DFT results

- Ti<sub>2</sub>Si<sub>2</sub>O<sub>7</sub> (C2/m, monoclinic), (1 1 0) slab, against: water: HSE06, as a correction to r²SCAN ionization energy I from DFT-HSE06 5.82 eV, HSE06 electron affinity 2.64 eV